Simulation summary

HSE06 on r2SCAN geometries predicts that an O atom (bonded to 3 In at 2.06 to 2.11 Å) in amorphous InGaZnO4 of low density (5.24 g/cm³) (defect-free, quenched sample 6) (remark: such values missed their lab check; a learned potential made the glass) has a ¹⁷O quadrupole coupling C_Q (eQV_zz/h) of 5.27 MHz.